Calculated properties

formula & symmetry & system & method & remark & result \\
\hline
diamond cubic elemental silicon & Fd-3m & nearest-neighbor V_Si–Oᵢ pair, charge-state-specific ground-state geometry & HSE06 & - & formation energy change ΔE_form at the VBM for defect charge -1 and a -1.5% hydrostatic change in cell volume -117 meV; formation energy change ΔE_form at the VBM for defect charge -1 and a +1.5% hydrostatic change in cell volume 100 meV; E_f(ε) − E_f(0) for charge state q = -1 with EF at the VBM, biaxial strain ε = +2% in the (001) plane, most favorable orientation -174 meV; ΔE_form (-1% strain, uniaxial stress ∥ [110], q = -1, EF at VBM, most stable orientation) -246 meV; ΔE_form (+1% strain, uniaxial stress ∥ [110], q = -1, EF at VBM, most stable orientation) -38 meV \\
wurtzite aluminium nitride & P6₃mc & Ni_Al defect, charge-state-specific ground-state geometry & HSE06 & not checked against measurements & formation energy change ΔE_form at the VBM for defect charge -1 and a -1.5% hydrostatic change in cell volume 75 meV; formation energy change ΔE_form at the VBM for defect charge -1 and a +1.5% hydrostatic change in cell volume -76 meV; change in defect formation energy at -2% biaxial strain in the (001) plane for charge state -1, with the Fermi level at the VBM 347 meV; change in defect formation energy at +2% biaxial strain in the (001) plane for charge state -1, with the Fermi level at the VBM -386 meV; ΔE_form (-1% strain, uniaxial stress ∥ [100], q = -1, EF at VBM, most stable orientation) 54 meV; ΔE_form (+1% strain, uniaxial stress ∥ [100], q = -1, EF at VBM, most stable orientation) -85 meV \\
monoclinic hafnium dioxide & P2₁/c & Os_Hf defect, charge-state-specific ground-state geometry & HSE06 & the supercell may bias an open shell's anisotropy; not checked against measurements & formation energy relative to the unstrained crystal at -1.5% hydrostatic volume strain, defect charge 0 -23 meV; formation energy relative to the unstrained crystal at +1.5% hydrostatic volume strain, defect charge 0 31 meV; formation energy at -2% (001) biaxial strain relative to the unstrained crystal, q = 0 -208 meV; formation energy at +2% (001) biaxial strain relative to the unstrained crystal, q = 0 162 meV; formation energy change ΔE_form of the defect in charge state 0 (uniaxial stress ∥ [100], -1% strain) -6 meV; formation energy change ΔE_form of the defect in charge state 0 (uniaxial stress ∥ [100], +1% strain) 3 meV \\
4H-carborundum & P6₃mc & F_C defect, charge-state-specific ground-state geometry & HSE06 & not checked against measurements & formation energy change ΔE_form at the VBM for defect charge +1 and a -1.5% hydrostatic change in cell volume 95 meV; formation energy change ΔE_form at the VBM for defect charge +1 and a +1.5% hydrostatic change in cell volume -97 meV; change in defect formation energy at -2% biaxial strain in the (001) plane for charge state +1, with the Fermi level at the VBM 119 meV; change in defect formation energy at +2% biaxial strain in the (001) plane for charge state +1, with the Fermi level at the VBM -111 meV; ΔE_form (-1% strain, uniaxial stress ∥ [100], q = +1, EF at VBM, most stable orientation) -38 meV; ΔE_form (+1% strain, uniaxial stress ∥ [100], q = +1, EF at VBM, most stable orientation) -56 meV \\